Calculated properties

Pb3P6O6N8 in P-3 | DFT-r2SCAN | computed E_gap: 3.24 eV
Pt2Zn in P2/m | DFT-r2SCAN | computed E_gap: 0.00 eV